strontium nickel tin arsenide SrNiSnAs [Cmcm] by r²SCAN -> nearest-neighbour Ni–As distance 2.29 angstrom, nearest-neighbour Ni–Sn distance 2.61 angstrom, nearest-neighbour Sr–As distance 3.29 angstrom
NbIr4Al5 intermetallic [P4/mmm] by r²SCAN -> nearest-neighbour Ir–Al distance 2.58 angstrom, nearest-neighbour Nb–Al distance 2.85 angstrom
rubidium indium tungsten fluoride Rb2InWF6 [Fm-3m] by r²SCAN+U -> nearest-neighbour W–F distance 2.07 angstrom, nearest-neighbour In–F distance 2.55 angstrom, nearest-neighbour Rb–F distance 3.28 angstrom
Ba2Pd4InGa3 intermetallic [P-4m2] by r²SCAN -> nearest-neighbour Pd–Ga distance 2.56 angstrom, nearest-neighbour Pd–In distance 2.71 angstrom, nearest-neighbour Ba–Pd distance 3.42 angstrom
In15SnBi4 intermetallic [P4/mmm] by r²SCAN+rVV10 -> shortest In–In bond length 3.26 angstrom, nearest-neighbour In–Sn distance 3.26 angstrom, nearest-neighbour In–Bi distance 3.30 angstrom
YAuGa5 [P4/mmm] by r²SCAN -> nearest-neighbour Au–Ga distance 2.64 angstrom, shortest Ga–Ga bond length 2.89 angstrom, nearest-neighbour Y–Ga distance 2.98 angstrom
strontium magnesium silicide SrMg6Si2 [P4/mmm] by r²SCAN -> shortest Si–Si bond length 2.47 angstrom, nearest-neighbour Mg–Si distance 2.74 angstrom, shortest Mg–Mg bond length 3.14 angstrom, nearest-neighbour Sr–Si distance 3.38 angstrom
V3TeI4Cl3 [Cm] by r²SCAN+U+rVV10 -> nearest-neighbour V–Cl distance 2.39 angstrom, nearest-neighbour V–Te distance 2.68 angstrom, nearest-neighbour V–I distance 2.73 angstrom
thallium uranium plutonium sulfide Tl4UPu3S8 [R-3m] by r²SCAN+rVV10 -> nearest-neighbour U–S distance 2.79 angstrom, nearest-neighbour Pu–S distance 2.80 angstrom, nearest-neighbour Tl–S distance 3.22 angstrom
Ti2Cr4Si5 [Ibam] by r²SCAN -> nearest-neighbour Cr–Si distance 2.35 angstrom, shortest Si–Si bond length 2.35 angstrom, shortest Cr–Cr bond length 2.39 angstrom, nearest-neighbour Ti–Si distance 2.56 angstrom
Sc2Pd5Ge [Pbam] by r²SCAN -> nearest-neighbour Pd–Ge distance 2.59 angstrom, nearest-neighbour Sc–Pd distance 2.74 angstrom
Pb3Ga10GeO20 [C2/m] by r²SCAN -> nearest-neighbour Ga–O distance 1.83 angstrom, nearest-neighbour Ge–O distance 1.90 angstrom, nearest-neighbour Pb–O distance 2.35 angstrom
rubidium uranium tin sulfide Rb4U3SnS12 [Im-3m] by r²SCAN+rVV10 -> nearest-neighbour U–S distance 2.46 angstrom, nearest-neighbour Sn–S distance 2.70 angstrom, nearest-neighbour Rb–S distance 3.65 angstrom
Cs4AgAuBr2 [I4/mmm] by r²SCAN+rVV10 -> nearest-neighbour Cs–Au distance 3.54 angstrom, nearest-neighbour Cs–Ag distance 3.62 angstrom, nearest-neighbour Cs–Br distance 3.62 angstrom
Y4SiBr6 [Pbam] by r²SCAN+rVV10 -> nearest-neighbour Y–Si distance 2.71 angstrom, nearest-neighbour Y–Br distance 2.88 angstrom
barium rhodium phosphide Ba2RhP [Amm2] by r²SCAN+rVV10 -> nearest-neighbour Rh–P distance 2.40 angstrom, nearest-neighbour Ba–Rh distance 3.06 angstrom, nearest-neighbour Ba–P distance 3.11 angstrom
BiSnSe2I [P2_1/m] by r²SCAN+rVV10 -> nearest-neighbour Sn–Se distance 2.76 angstrom, nearest-neighbour Bi–Se distance 2.88 angstrom, nearest-neighbour Bi–I distance 3.13 angstrom
Cs2PoBr2Cl4 [I4/mmm] by r²SCAN+rVV10 -> nearest-neighbour Po–Cl distance 2.61 angstrom, nearest-neighbour Po–Br distance 2.76 angstrom, nearest-neighbour Cs–Cl distance 3.75 angstrom
KSr2AcTe4 [P2/m] by r²SCAN+rVV10 -> nearest-neighbour Sr–Te distance 3.30 angstrom, nearest-neighbour Ac–Te distance 3.32 angstrom, nearest-neighbour K–Te distance 3.39 angstrom
Sr2LaZn2 intermetallic [P4/mbm] by r²SCAN -> shortest Zn–Zn bond length 2.51 angstrom, nearest-neighbour La–Zn distance 3.15 angstrom, nearest-neighbour Sr–Zn distance 3.51 angstrom
sodium lithium plutonium oxide Na4LiPu3O12 [Im-3m] by r²SCAN -> nearest-neighbour Pu–O distance 1.88 angstrom, nearest-neighbour Li–O distance 2.29 angstrom, nearest-neighbour Na–O distance 2.94 angstrom
potassium lead neptunium selenide K2PbNpSe4 [P2/m] by r²SCAN+rVV10 -> nearest-neighbour Np–Se distance 2.80 angstrom, nearest-neighbour Pb–Se distance 3.05 angstrom, nearest-neighbour K–Se distance 3.21 angstrom
HfTiMnCo intermetallic [F-43m] by r²SCAN -> nearest-neighbour Hf–Co distance 2.65 angstrom, nearest-neighbour Hf–Mn distance 2.65 angstrom, nearest-neighbour Ti–Mn distance 2.65 angstrom
CaVSi2O7 [C2] by r²SCAN+U -> nearest-neighbour Si–O distance 1.60 angstrom, nearest-neighbour V–O distance 1.85 angstrom, nearest-neighbour Ca–O distance 2.24 angstrom